Simulation summary

r2SCAN run on Rb2TaSCl5 (I4mm) finished: unit-cell parameter a = 7.039 Å, c-axis lattice parameter = 10.44 Å
r2SCAN run on tetragonal ScSrP (P4/nmm, #129) finished: unit-cell parameter a = 4.198 Å, c-axis lattice parameter = 9.725 Å
r2SCAN run on LaTiP2O8 (C2), Cl substituting for O (site 4 of 4), 1 in 32 finished: unit-cell parameter a = 8.124 Å, cell parameter along the b axis = 5.319 Å, c-axis lattice parameter = 7.337 Å, average distance from the dopant site to its nearest neighbor = 2.020 Å, relative change in volume per atom = 2.503 %
PBEsol run on D03 triiron silicide, In_Si defect, with 12.5% indium finished: unit-cell parameter a = 5.581 Å, mean distance between the dopant and its 8 nearest neighbours = 2.526 Å, relative change in volume per atom = 2.877 %
r2SCAN run on orthorhombic Mo5V (Cmmm, #65) finished: unit-cell parameter a = 4.420 Å, cell parameter along the b axis = 9.374 Å, c-axis lattice parameter = 4.424 Å, ρ_calc = 9.614 g/cm3, mean nearest-neighbour (NN) spacing = 2.702 Å, shortest interatomic distance = 2.700 Å
r2SCAN run on tetragonal sodium zinc arsenate (I-4, #82) finished: unit-cell parameter a = 5.076 Å, c-axis lattice parameter = 7.761 Å, ρ_calc = 3.775 g/cm3, mean nearest-neighbour (NN) spacing = 1.831 Å, shortest interatomic distance = 1.701 Å
r2SCAN run on orthorhombic SnSi5C6 (Pmm2, #25) finished: unit-cell parameter a = 3.153 Å, cell parameter along the b axis = 9.505 Å, c-axis lattice parameter = 4.466 Å
r2SCAN run on 2H-zinc sulphide, Si_Zn defect, sublattice concentration 1/18 finished: unit-cell parameter a = 3.797 Å, c-axis lattice parameter = 6.359 Å, mean distance between the dopant and its 4 nearest neighbours = 2.515 Å, relative change in volume per atom = 1.404 %